DFT results

Ba2SrAu2Al2O5 (I212121), temperature: 300 | r²SCAN | lattice thermal conductivity along the most conductive direction at room temperature (r2SCAN): 0.86 W m-1 K-1 | isotope-pure κ_ph at room temperature, averaged over directions (BTE, r2SCAN): 0.82 W m-1 K-1 | four-phonon contribution to the total scattering rate of heat-carrying phonons at room temperature (BTE, r2SCAN): 14.0 % | thermal-conductivity-weighted median phonon mean free path at room temperature from r2SCAN BTE calculations: 2.3 nm | lattice thermal conductivity along the a axis at room temperature from the Boltzmann transport equation with r2SCAN: 0.84 W m-1 K-1 | r2SCAN lattice thermal conductivity κ_L in the b direction at room temperature from the phonon Boltzmann equation: 0.86 W m-1 K-1